DFT results

| formula | symmetry | case | theory | remark | result |
|---|---|---|---|---|---|
| NiSi2 | Fm-3m | one extra Co atom, on a Ni site, having kicked out the Ni atom | r2SCAN + defect scattering theory | not checked against measurements; the real crystal may never be dilute in its defects; less reliable, as a host atom has left its site | dρ_0/dc (c → 0) 12.7 μΩ cm per at.% |
| Al6Re | Cmcm | chlorine displaced off-center from the aluminum lattice site, Wyckoff position 8f, occupied by Al | r2SCAN + defect scattering theory | not checked against measurements; only the initial slope, as a whole at.% may add far less; only metastable, as the same atoms are lower as a pair | Δρ_0,avg/c in the dilute limit 84.3 μΩ cm per at.%; a-axis residual resistivity per atomic percent in the dilute limit 131 μΩ cm per at.%; Δρ_0,b/c in the dilute limit 67.0 μΩ cm per at.%; c-axis residual resistivity per atomic percent in the dilute limit 54.9 μΩ cm per at.% |
| CaSi | Cmcm | O-vacancy pair (O_i–V_Ca) | PBEsol + defect scattering theory | not checked against measurements; only metastable, as the same atoms are lower as a pair | Δρ_0,avg/c in the dilute limit 49.5 μΩ cm per at.% |
| NbSi2 | P6222 | O-vacancy pair (O_i–V_Nb) | RPBE + defect scattering theory | not checked against measurements; another form has nearly the same energy | Δρ_0,avg/c in the dilute limit 70.1 μΩ cm per at.% |
| Al | Fm-3m | F-vacancy pair (F_i–V_Al) | r2SCAN + defect scattering theory | - | dρ_0/dc (c → 0) 3.71 μΩ cm per at.% |
| Al2Ti | Cmmm | Cl at a vacancy of Ti near Ti on Al's site, replacing one 4j Al atom, with the a axis shorter than b | RPBE + defect scattering theory | not checked against measurements | Δρ_0,avg/c in the dilute limit 91.1 μΩ cm per at.% |
| ZrSi2 | Cmcm | C-vacancy pair (C_i–V_Zr) | RPBE + defect scattering theory | not checked against measurements | Δρ_0,avg/c in the dilute limit 78.9 μΩ cm per at.% |
| Al8Mo3 | C2/m | interstitial O next to a vacancy of Al, vacancy on the 4i Al site whose nearest neighbor is Mo at 2.55 Å, cell with β = 101° | RPBE + defect scattering theory | not checked against measurements; only the initial slope, as a whole at.% may add far less; may not be converged with the cell's size | Δρ_0,avg/c in the dilute limit 3990 μΩ cm per at.% |
| Al3Ti | I4/mmm | interstitial N next to a vacancy of Al, vacancy on the 2b Al site, D022 structure | LAK + defect scattering theory | not checked against measurements | Δρ_0,avg/c in the dilute limit 16.0 μΩ cm per at.% |
| TaSi2 | P6222 | H-vacancy pair (H_i–V_Ta) | PBEsol + defect scattering theory | not checked against measurements | Δρ_0,avg/c in the dilute limit 64.6 μΩ cm per at.% |
| Pt2Al3 | P-3m1 | O at a vacancy of Pt near Pt on Al's site, replacing one 2d Al atom | r2SCAN + defect scattering theory | not checked against measurements | Δρ_0,avg/c in the dilute limit 38.2 μΩ cm per at.%; a-axis residual resistivity per atomic percent in the dilute limit 28.0 μΩ cm per at.%; c-axis residual resistivity per atomic percent in the dilute limit 58.4 μΩ cm per at.% |
| CuAl2 | I4/mcm | S at a vacancy of Al near Al on Cu's site | LAK + defect scattering theory | not checked against measurements | Δρ_0,avg/c in the dilute limit 13.9 μΩ cm per at.% |
| Cu2Al3 | P-3m1 | interstitial O next to a vacancy of Al, vacancy on the 2d Al site | RPBE + defect scattering theory | not checked against measurements; only metastable, as the same atoms are lower as a pair | Δρ_0,avg/c in the dilute limit 25.7 μΩ cm per at.% |
| AuAl | P21/m | O at a vacancy of Au near Au on Al's site, replacing one 2e Al atom whose nearest neighbor is Au at 2.61 Å, cell with β = 92° | LAK + defect scattering theory | not checked against measurements; less reliable, as a host atom has left its site; may depend on the cell's size | Δρ_0,avg/c in the dilute limit 31.1 μΩ cm per at.% |
| CoSi2 | Fm-3m | one extra Cl atom, on a Co site, having kicked out the Co atom | r2SCAN + defect scattering theory | not checked against measurements; less reliable, as a host atom has left its site; probably only metastable against splitting into two defects | dρ_0/dc (c → 0) 22.4 μΩ cm per at.% |
| RuSi | Pm-3m | C-vacancy pair (C_i–V_Ru) | LAK + defect scattering theory | not checked against measurements | dρ_0/dc (c → 0) 26.0 μΩ cm per at.% |